First-principles data

1. the reaction MoCp(CO)3* → MoCp(CO)2* + CO* on Mo(110): optB88-vdW//rev-vdW-DF2 (remark: this method puts whole depositions too far uphill) reaction energy (each species adsorbed separately) 0.10 eV
2. antipolar orthorhombic (Pbca) ZrO2 with Y on 12.5% of the cation sites, Si on 6.25% of the cation sites and compensating vacancies on 3.12% of the O sites, stress-free, one quasi-random Zr26Y4Si2O62 cell: GGA-PBEsol (remark: not checked against measurements) energy relative to the polar Pca21 phase 8.4 meV per formula unit
3. dissociative attachment process e + CFClBr → Cl + CFBr⁻ in the gas phase: B2GP-PLYP-D3(BJ)//ωB97X-D3(BJ) (remark: not checked against measurements) thermochemical threshold energy at 0 K 1.26 eV
4. non-crystalline InGaZnO₄ formed by cooling at 270 kelvin per picosecond, O atom (bonded to 2 In, 1 Ga and 1 Zn at 1.85 to 2.47 Å), quenched, defect-free, sample ID 3: r²SCAN (remark: such values missed their lab check; a learned potential made the glass; the sign means little, as η is near 1) quadrupole coupling C_Q of ¹⁷O -3.51 MHz, field-gradient asymmetry η 0.95
5. NO/α-Al₂O₃(0001) adsorption system, fluorinated surface with 15.3 bridging fluorine atoms/nm², adsorbed without dissociation, 0.73/nm²: HSE06-D3//r²SCAN+rVV10 (remark: not checked against measurements) adsorption energy (negative if bound) -0.12 eV
6. aluminum nitride (P6₃mc), Al vacancy at the threading screw dislocation (TSD) with b = c, b = [0001], u = [0001], lowest-energy core of those found, linear defect density 1/(10.0 Å): dielectric-dependent r²SCAN hybrid on r²SCAN geometries (remark: the same calculation in r2SCAN missed its lab check in Si; the core shifts or is rebuilt, so it depends on the defects' spacing) binding energy to the dislocation (positive if they attract, Fermi level at mid-gap, charge +1 at the core and -2 in the bulk) 6.19 eV
7. V_O in amorphous In-Ga-O (In:Ga = 3:1 at. ratio), Fermi energy at E_C, chemical potential set by ½O₂: HSE06 (relaxed in HSE06) (remark: a learned potential made the glass; not checked against measurements) standard deviation over samples of the formation energy at the most stable site (charge +2) 0.25 eV, standard deviation over samples of the formation energy at the most stable site (charge 0) 0.12 eV
8. Si₃₀B₈O₇₂ model of borosilicate glass with four B for every 15 Si, one H2 molecule, at the minimum-energy site of one simulation cell, centre 2.86 Å from the closest atom of the guest-free glass, closest contact H···O = 2.61 Å: rev-vdW-DF2 on r²SCAN+rVV10 geometries (remark: not checked against measurements; the glass is a bond-switching model) solution energy (from the free gas, negative if bound) -0.11 eV
9. gallium nitride, pair made of a phosphorus-for-nitrogen substitution and hydrogen at an interstitial site, charge -1, atom: N with 4 Ga at 1.91 to 1.99 Å, 2.4 Å from the defect: PBEsol ΔSCF on r²SCAN geometries (remark: such values missed their lab check) core-level N 1s binding-energy shift (relative to the perfect crystal) -0.90 eV
10. hydroxylated monoclinic ZrO2(-111), with 4.5 bridging OH per nm², reaction [C2H5O]* + Ru(EtCp)2 → EtCp* + [C2H5O]Ru(EtCp) (Ru(EtCp)2 = bis(ethylcyclopentadienyl)ruthenium) at a full inhibitor layer of ethanol (bound by EtOH + OH* → C2H5O* + H2O; 4.5 per nm²), less one molecule per cell,, 1.33 nm² cell, gas at 10 Pa: transition-state theory on rev-vdW-DF2//r²SCAN+rVV10 (remark: not checked against measurements; a higher saddle may lie on the way; from a constrained structure, not a true saddle; the constraint may raise the top; with estimated vibrations) log10 of the rate constant of the reaction from the adsorbed state in s⁻¹ (250 °C) -23.9
11. Al + Hg system (two neutral atoms in free space), pair energy minus the sum of the isolated-atom energies, lowest state found: scalar-relativistic Hartree-Fock (remark: not checked against measurements) interaction energy (1.2 Å apart) 55.36 eV, interaction energy (1.3 Å apart) 36.87 eV, interaction energy (1.4 Å apart) 25.00 eV, interaction energy (1.5 Å apart) 17.21 eV, interaction energy (1.6 Å apart) 11.97 eV, interaction energy (1.8 Å apart) 5.791 eV
12. C (Fd-3m), Cu on C's site, neutral, 3 unpaired electrons, 1e20 defects/cm³: HSE06 (partly with r²SCAN force constants) + T-matrix and Boltzmann transport (remark: the same calculation in r2SCAN missed its lab check; leaves out scattering by the defect's spin or reorientation; from a small supercell, whose images affect the defect strongly) mean phonon-defect scattering rate from the mass change alone (4 THz) 0.96 ns⁻¹, mean phonon-defect scattering rate from the mass change alone (6 THz) 7.6 ns⁻¹, mean phonon-defect scattering rate from the mass change alone (8 THz) 54 ns⁻¹, mean phonon-defect scattering rate from the mass change alone (12 THz) 340 ns⁻¹, mean phonon-defect scattering rate from the mass change alone (16 THz) 85 ns⁻¹, mean phonon-defect scattering rate from the mass change alone (24 THz) 74 ns⁻¹
13. amorphous indium gallium oxide with an atomic In:Ga ratio of 1:5, O atom (bonded to 3 Ga at 1.83 to 1.99 Å), quenched, defect-free, sample ID 2: r²SCAN (remark: such values missed their lab check; a learned potential made the glass) quadrupole coupling C_Q of ¹⁷O 4.44 MHz, field-gradient asymmetry η 0.54
14. reaction 1/2 [RhCl(CO)2]2(g) + 1/10 Si2H6(g) → Rh(s) + 1/5 SiCl2(g) + 2 CO(g) + 3/5 HCl(g): CCSD(T) with measured sublimation enthalpies reaction enthalpy at 298 K 0.85 eV
15. CaF2 (Fm-3m), fluorite-type structure: r²SCAN Bader charge of F (on the site beside 4 Ca and 6 F) -0.85 e, Bader charge of Ca (on the site beside 8 F) 1.69 e
16. one Au atom on free-standing graphene with a single C vacancy, at 6% biaxial tension: r²SCAN+rVV10 (remark: this method missed its lab check) binding energy (at its deepest site, against the free atom, positive if bound) 4.01 eV, energy relative to the free atom (at the transition state for passing through) -3.43 eV, energy relative to bulk Au (at its deepest site) -0.19 eV, energy relative to bulk Au (at the transition state for passing through) 0.38 eV, energy relative to an adatom on the pristine sheet (at its deepest site) -3.35 eV, energy relative to an adatom on the pristine sheet (at the transition state for passing through) -2.77 eV
17. amorphous gallium zinc oxide with an atomic Ga:Zn ratio of 1:5, Zn atom (bonded to 4 O at 1.96 to 2.03 Å) (the higher in coupling of 2 such), quenched, defect-free, sample ID 1: r²SCAN (remark: such values missed their lab check; a learned potential made the glass) quadrupole coupling C_Q of ⁶⁷Zn 43.6 MHz, field-gradient asymmetry η 0.06
18. interstitial H at the coincidence interface of C54 TiSi2(001) with bcc Ta(110), one solute per 1.18 nm² of interface, 6:15 commensurate surface cells, twist angle 10.7°, in-plane strains of 1.6% and 0.2% in Ta, axes chosen so that a < b < c: RPBE (remark: the same calculation in r2SCAN missed its lab check; an idealized interface, with no sites tried inside the Ta; the conductor would break within itself first) Rice-Wang change in the work of separation per solute atom (negative if embrittling) (solute on the TiSi2 fracture surface) 0.08 eV
19. a-Si₃N₄ with 4.3 NH₂/nm² and 4.3 NH/nm², HCOOH adsorbed, simulation cell cross-section 1.16 nm²: r²SCAN+rVV10 (remark: not checked against measurements; one patch of a glass that a learned potential made; the slab has a lower form) molecular adsorption energy (negative if bound) -1.02 eV
20. dissociation of adsorbed C₂H₆ into 2 adsorbed CH₃ on Ni(111): RPBE//rev-vdW-DF2 (remark: not checked against measurements) reaction energy (each species adsorbed separately) 0.76 eV
21. protonolysis reaction ScBr₃(g) + HCl(g) → ScBr₂Cl(g) + HBr(g): collision-limit rate theory on r²SCAN-D4//ωB97X-D3(BJ) (remark: the same calculation in ωB97M-V missed its lab check on rates; no saddle was found, and the real rate may be far lower) log10 of an upper bound on the rate constant in cm³ molecule⁻¹ s⁻¹ (100 °C, high-pressure limit) -9.5, log10 of an upper bound on the rate constant in cm³ molecule⁻¹ s⁻¹ (200 °C, high-pressure limit) -9.5, log10 of an upper bound on the rate constant in cm³ molecule⁻¹ s⁻¹ (300 °C, high-pressure limit) -9.4, log10 of an upper bound on the rate constant in cm³ molecule⁻¹ s⁻¹ (400 °C, high-pressure limit) -9.4
22. aqueous conversion of [Fe(OH)3(H2O)3] (distorted octahedral, sextet) to [Fe(OH)3(H2O)] (tetrahedral, sextet), water gained or lost referenced to the liquid: PBE0-D3(BJ)/SMD//B3LYP-D4 with no outer waters (remark: not checked against measurements) standard Gibbs energy change at 25 °C -24.7 kJ/mol
23. nickel disilicide (110) (Fm3̄m), fluorite structure, 17.1 Å thick slab, relaxed (1×1) surface cell, cleaved between atomic planes 1.90 Å apart, Ni/Si-terminated on both sides: r²SCAN work function 4.64 eV [expt.: NiSi2 (Fm-3m): work function = 5.03 eV]
24. F substituting for O in amorphous Al₂O₃ sandwiched between Ru(0001) electrodes, 2.4 angstrom from the electrode's outer atomic plane at interface no. 1, bonding partners 2 Al and 1 Ru, 10.5×10¹³ per square centimetre: HSE (remark: one site in one model; run without spin) number of Bader electrons that the electrode gains from the defect 0.52, Bader charge of the F atom -0.95 e